Simulation summary

1. Si0.5Ge0.5(100)-p(2×2) (clean, asymmetric-dimer model), C atom (bonded to 3 H and Si; one of 3 alike) of intact adsorbed SiMe3Cl, surface coverage 0.82 nm⁻²: HSE06 ΔSCF on r2SCAN+rVV10 geometries (remark: its lab check passed, but had no case like this; one random arrangement of the alloy; at best metastable, as a reacted form is lower) EB(C 1s) (adsorbate-free surface E_vac = 0, calibrated to one experimental line) 289.71 eV
2. monoclinic Ga2O3, Ti_Ga-V_Ga pair, charge +1, spin 1/2, on the Ga site with 4 O at a mean 1.84 Å and the Ga site with 4 O at a mean 1.84 Å, about C2 symmetry, nucleus: O with 2 Ga at 1.87 to 2.03 Å and 1 Ti at 2.05 Å, 3.15 Å from the atom with the most spin, mean of 2 alike: DFT-HSE06 (remark: the ground state is unsure; may be spin-contaminated) net p-electron spin within the atom's projector augmented-wave sphere -0.427 electrons
3. amorphous In-Ga-Zn oxide (In:Ga:Zn = 2:1:2), O atom (bonded to 1 In and 3 Zn; 3.83 Å from the defect) at an O vacancy (charge +2; the missing O was bonded to 2 In, 1 Ga and 1 Zn; nearest metals Zn at 2.0 Å, Ga at 2.5 Å, In at 2.6 Å, In at 2.7 Å and Ga at 2.8 Å): DFT-r2SCAN (remark: such values missed their lab check; a learned potential made the glass) ¹⁷O quadrupolar coupling constant C_Q 1.70 MHz, quadrupolar asymmetry parameter ηQ 0.86
4. CHOH on the Ir(111) surface at a hexafluoroacetylacetonate precoverage of 1.9 nm⁻², 1.61 nm² cell, hfac: hexafluoroacetylacetonate: RPBE//rev-vdW-DF2 (remark: the same calculation in rev-vdW-DF2 missed its lab check on clean surfaces; the clean surface's cell may differ in width) coverage-induced change in adsorption energy from the clean surface (positive if weaker) 0.56 eV
5. RuH(PF3)2(a) → RuH(PF3)(a) + PF3(a), RuAl(110), Al/Ru termination: harmonic transition-state theory on optB88-vdW//rev-vdW-DF2 (remark: the same calculation in rev-vdW-DF2 missed its lab check on barriers) log10(k1/s⁻¹), forward step, T = 200 °C 9.4, log10(k1/s⁻¹), forward step, T = 300 °C 9.9, log10(k1/s⁻¹), forward step, T = 400 °C 10.3
6. gaseous nPrSH, name: 1-propanethiol: binary-encounter-Bethe (BEB) theory on G0W0 levels//ωB97X-D3(BJ) (remark: not checked against measurements) total electron-impact ionization cross section at 10 eV 0.139 Å², total electron-impact ionization cross section at 12 eV 0.586 Å², total electron-impact ionization cross section at 15 eV 2.01 Å², total electron-impact ionization cross section at 20 eV 5.05 Å², total electron-impact ionization cross section at 30 eV 9.38 Å², total electron-impact ionization cross section at 50 eV 12.6 Å²
7. single Ni atom adsorbed at the B step edge (triangular microfacet) of Os(0001): r2SCAN+rVV10 (remark: this method missed its lab check on barriers) activation energy for adatom hopping on the upper terrace 0.378 eV, ledge diffusion barrier, hopping at the foot of the step 0.535 eV, hopping barrier for interlayer transport down the step, measured from the upper-edge site 0.478 eV, saddle-point energy for hopping down the step relative to the terrace-diffusion saddle point 0.169 eV
8. gaseous MnCp(OH), name: (cyclopentadienyl)(hydroxo)manganese: binary-encounter-Bethe (BEB) theory on G0W0 levels//ωB97X-D3(BJ) (remark: not checked against measurements) Maxwellian-averaged ionization rate coefficient at an electron temperature of 2 eV 6.3e-16 m³/s, Maxwellian-averaged ionization rate coefficient at an electron temperature of 3 eV 4.3e-15 m³/s, Maxwellian-averaged ionization rate coefficient at an electron temperature of 5 eV 2.5e-14 m³/s, Maxwellian-averaged ionization rate coefficient at an electron temperature of 10 eV 1.2e-13 m³/s
9. bixbyite In2O3(111) with a bridging hydroxyl coverage of 3.4 OH/nm², reaction O-InMe2* + O3 → O-InMe(OOOMe)* (oxidant's insertion; following O-H* + InMe3 → O-InMe2* + CH4; the grafted In is bonded to one O and one OH of the surface), slab model with a 1.78 nm² lateral cell: RPBE//r2SCAN+rVV10 (remark: not checked against measurements; a barrierless path may exist; one determinant describes ozone poorly; the saddle may be that of another motion; the surface has already gained unpaired spins) barrier height referenced to the adsorbed state 0.03 eV
10. H/Si(110) at a coverage of one H on every top-layer Si atom, etch step Br2(g) → Br (on a further Si) + Br (on the site's own Si), with the surface's Si-Si parted, and Si-H formed (the first reaction of Br2 near the Si-H end group's bond of (*Si)(*SiH)2SiH), simulation box with 1.25 nm² in-plane area: rev-vdW-DF2//r2SCAN+rVV10 (remark: r2SCAN+rVV10 missed its lab check on barriers; a lower path may exist; another bond may react more easily) E_act (adsorbed reactants → TS) 0.75 eV, TS energy relative to isolated reactants 0.42 eV, reverse activation energy 0.99 eV
11. HfSiO4 (I41/amd), Na on Si's site: DFT-r2SCAN (remark: this charge state isn't settled) nearest-neighbor Na-O distance (charge state +1) 2.00 Å, off-center distance of the Na dopant, charge state +1 1.61 Å
12. TiN(111) capped by a complete NH layer occupying the next N layer's sites, reaction N-H* + TiF4 → N-TiF3* + HF (first ligand exchange), slab model with a 0.93 nm² lateral cell: r2SCAN+rVV10 (remark: the saddle covers only a later part of the step) ZPVE correction to the barrier height, referenced to the path's starting point -0.05 eV, zero-point energy correction to the transition-state energy relative to the separated reactants 0.01 eV
13. SiO2 on the (0001) and (000-1) surfaces of 4H-SiC, interstitial H (charge 0; spin moment 1 μB; 1.2 Å into the amorphous SiO2 from the interface at the Si face (0001) of 4H-SiC; nearest its centre are H at 0.0 Å, C at 1.1 Å and H at 1.8 Å) in a stack: PBEsol on HSE06 geometries (remark: atoms' shifts narrowly missed their lab check; one small model of the interface) initial-state contribution to the defect-induced O 1s binding-energy shift of an atom 3.1 Å from the defect's center 0.00 eV, initial-state contribution to the defect-induced O 1s binding-energy shift of an atom 3.2 Å from the defect's center 0.03 eV, initial-state contribution to the defect-induced O 1s binding-energy shift of an atom 3.3 Å from the defect's center 0.01 eV, initial-state contribution to the defect-induced Si 2p binding-energy shift of an atom 3.4 Å from the defect's center 0.02 eV, initial-state contribution to the defect-induced O 1s binding-energy shift of an atom 3.5 Å from the defect's center -0.01 eV, initial-state contribution to the defect-induced O 1s binding-energy shift of an atom 3.6 Å from the defect's center 0.02 eV
14. Cl transfer to the surface (SiHCl3* → SiHCl2* + Cl*) on the Si-terminated NbSi2(10-12) slab with a preadsorbed F layer of 16.3 atoms nm⁻², slab area 1.53 × 10⁻¹⁴ cm² per cell: optB88-vdW//rev-vdW-DF2 (remark: the same calculation in rev-vdW-DF2 missed its lab check on clean surfaces' barriers; the layer has a lower arrangement that the search missed; the barrier may be too high, as the path starts above the reactants' lowest state; the surface itself rearranges; the layer rearranges into a higher form than its reference, and a lower one may exist; may include a further rebuilding of the surface) apparent activation energy relative to the gas-phase reactant 3.94 eV
15. the reaction HCOOH* → COOH* + H* on Ru(0001) precovered with 5.9 Cl per nm², 1.02 nm² cell: r2SCAN+rVV10//rev-vdW-DF2 (remark: the same calculation in rev-vdW-DF2 missed its lab check on clean surfaces' barriers; any barrier to entering the layer is left out) apparent activation energy relative to the gas-phase reactant -0.27 eV
16. bare Rh(100) following sulfur adsorption, 0.9 × 10¹⁴ cm⁻² S added, removal of one surface atom as Rh(g), periodic surface cell, 1.15 nm² in area: RPBE//r2SCAN+rVV10 (remark: not checked against measurements; an upper bound) minimum removal energy over the sites sampled, any ligands coming from the surface 5.70 eV